Computed values

We ran DD-r²SCAN on Fe replacing Hf in baddeleyite-type HfO₂ (most favourable atomic arrangement for each defect charge) (remark: the supercell may bias an open shell's anisotropy; not checked against measurements) and found that its slope of the formation energy with tensile biaxial strain in the (001) plane (charge -2, Fermi level at the valence band top) is -77 meV/% and its slope of the formation energy with tensile strain under uniaxial stress along [100] (charge -2, Fermi level at the valence band top) is -106 meV/%.
When the gas-phase reaction SiH3(NsBu2) → SiH2(NsBu2) + H is calculated with ωB97M(2)//PBE0-D3(BJ), the bond dissociation enthalpy at 298 K is 373.2 kJ/mol.
We ran r²SCAN+rVV10 on rev-vdW-DF2 geometries on an ordered monolayer of the thiol C18H38S (R-SH → RS* + ½ H2, R = octadecyl) on bare Rh(111) (4.6 molecules per nm², 2 per cell) (remark: this kind of calculation missed its lab check; such changes were mostly too negative) and found that its change in work function on coating is -1.66 eV.
We ran HSE06+D3(BJ)//r²SCAN+rVV10 on In_6/ML-WSe₂ (ML = monolayer) (lowest-lying isomer found, unreacted with the support) (remark: the same calculation in r2SCAN+rVV10 missed its lab check) and found that its binding energy per atom against isolated adatoms (positive if bound) is 0.81 eV, its binding energy per atom against free atoms (positive if bound) is 1.91 eV and its energy to split into adsorbed clusters of 4 and 2 atoms is 1.39 eV.
We ran a mean-field microkinetic model on RPBE//rev-vdW-DF2 (worse than guessing on published processes) on thermal ALD of Ru on Ru(0001) from alternating pulses of (EtCp)2Ru and HCHO (doses: 10 Pa for 2 s then 100 Pa for 10 s, with 5 s purges) (remark: this model missed its lab check; the model has no sink for the precursor's carbon, so any that stays limits growth; no growth of Ru, with solid C favoured; that may be false, as this functional puts deposition too far uphill) and found that its net Ru growth per cycle (100 °C) is 0.00 atoms/nm², its net Ru growth per cycle (300 °C) is 0.00 atoms/nm² and its net Ru growth per cycle (400 °C) is 0.00 atoms/nm².
When interstitial oxygen in amorphous InGaZnO₄ quenched at 270 K/ps (at a site where it rests at charge 0 as a peroxide ion, with O bonded to In at 2.16 Å, In at 2.19 Å, Zn at 2.37 Å, and O bonded to Zn at 1.96 Å, Zn at 2.06 Å) is calculated with HSE06 (relaxed in HSE06) (remark: a learned potential made the glass; not checked against measurements, and a related check on crystals missed; one site in one model; a lower form of another sort isn't counted), the effective correlation energy U is -0.93 eV.
When Si-doped GaN (P63mc, 2.78% of N sites substituted, 1.2×10²¹ cm⁻³) (regularly spaced neutral dopants, constrained to the pristine r2SCAN cell, no SO coupling) is calculated with TASK on r²SCAN geometries (remark: not checked against measurements; the valence band edge is ill-defined), the calculated mean energy of the second-lowest minority-spin impurity band in the gap (above the valence band edge) is 1.31 eV, the calculated bottom of the second-lowest minority-spin impurity band in the gap (above the valence band edge) is 1.18 eV, the calculated top of the second-lowest minority-spin impurity band in the gap (above the valence band edge) is 1.49 eV, the filling of the second-lowest minority-spin impurity band in the gap is 13 %, the share on Si of the second-lowest minority-spin impurity band in the gap is 22 % and the share on Si's neighbors of the second-lowest minority-spin impurity band in the gap is 28 %.
We ran harmonic transition-state theory on r²SCAN+rVV10//rev-vdW-DF2 on dissociation of adsorbed cyclo[CH(O)CHCHCHCH] into cyclo[CCHCH(O)CHCH]* and H* on W(110) (remark: the same calculation in rev-vdW-DF2 missed its lab check on barriers) and found that its log10 of the forward rate constant in s⁻¹ (200 °C) is 5.9, its log10 of the forward rate constant in s⁻¹ (300 °C) is 7.2, its log10 of the forward rate constant in s⁻¹ (400 °C) is 8.1 and its log10 of the backward rate constant in s⁻¹ (300 °C, per site at unit coverages) is 3.7.
We ran r²SCAN+rVV10//rev-vdW-DF2 on SiF₂ adsorbed on Mo(110) already carrying 14.3 Si adatoms per square nanometre (periodic surface cell of 1.12 square nanometres) (remark: the same calculation in rev-vdW-DF2 missed its lab check on clean surfaces) and found that its adsorption energy (negative if bound) is -2.12 eV and its change in adsorption energy from the clean surface (positive if weaker) is 0.77 eV.
When a surface Si atom (bonded to 3 Ge, and to Hf of the adsorbate; level with the adsorbate-free surface's top heavy atom) beside the adsorbed product of the step Si-H* + HfCl4 → Si-HfCl3* + HCl on Si0.5Ge0.5(100)-(2×1), with one H on each dimer atom (coverage 0.82 per nm²) is calculated with HSE06 ΔSCF on r²SCAN+rVV10 geometries (remark: its lab check passed, but had no case like this; one random arrangement of the alloy; the product may have lower forms), the core-level Si 2p3/2 binding energy (from the vacuum level of the adsorbate-free surface, calibrated to one measured line) is 103.74 eV and the core-level Si 2p3/2 binding-energy shift (relative to the substrate's own line) is -0.26 eV.
We ran r2SCAN on F at a vacancy trap on the Cu sublattice of tetragonal CuAl₂ (I4/mcm, no. 140) (relative to the defect-free crystal, F adjacent to 2 Al, HF as F source and H₂ as by-product, pure Cu as reservoir for the removed Cu) (remark: not checked against measurements; a site further from the vacancy may bind it more) and found that its solution energy (without zero-point energy) is 0.89 eV and its solution energy (with zero-point energy) is 0.83 eV.
When SiMe2Cl2 adsorbed on Si(100)-(2×1), with one H on each dimer atom (coverage 0.85 per nm², intact) is calculated with ωB97M-V//r²SCAN+rVV10 (remark: not checked against measurements), the adsorption energy (negative if bound) is -0.43 eV.
When the C54 TiSi2(001) / 4 atomic planes of hcp Ru(0001) / C54 TiSi2(001) junction (listed from the bottom up, matched at 1:3:1 surface cells, strained by up to 1.4%, close-packed rows parallel, with a the shortest axis and c the longest) is calculated with PBEsol (remark: the same calculation in r2SCAN missed its lab check; an idealized interface), the work of adhesion (between the Ru and the upper TiSi2) is 5.16 J/m².
When an In atom (with a share of the trapped electrons; neighbours O at 2.07, 2.11, 2.20, 2.23 and 2.32 Å; nearest metal In at 2.76 Å; 2.04 Å from the defect) at an O vacancy (charge 0; the missing O was bonded to 3 In; nearest metals In at 1.8 Å, In at 2.0 Å, In at 2.6 Å, Ga at 3.4 Å and Ga at 4.0 Å) in amorphous In-Ga-Zn-O (In:Ga:Zn = 1:2:1) is calculated with r2SCAN (remark: not checked against measurements; a learned potential made the glass; includes a lasting rearrangement of the glass; with the core hole its sign may differ), the initial-state In 1s binding-energy shift (relative to its element's mean in the defect-free film) is -0.50 eV and the initial-state In 1s binding-energy shift (relative to the same atom without the defect) is 0.32 eV.
When free-standing 2H-MoTe₂ monolayer with Cu at the Te site is calculated with r²SCAN+rVV10 (remark: a lower bound, as the guest's own compounds aren't counted; not checked against measurements), the formation energy when neutral (Mo-rich, with Cu from fcc Cu) is 2.67 eV and the formation energy when neutral (Te-rich, with Cu from fcc Cu) is 3.00 eV.
When an unsupported (101) nanosheet comprising 6 cationic layers of t-HfO₂ (P42/nmc) (indexed on a 3.6 × 3.6 × 5.2 Å cell, bare, doped with 1 Ce for Hf per 45 Å² cell, dopants in the second cation layer) is calculated with PBEsol on r²SCAN+rVV10 geometries (remark: the same calculation in r2SCAN+rVV10 missed its lab check; the doped film is only metastable), the segregation energy from the film's middle (negative if favorable) is -0.027 eV per Ce.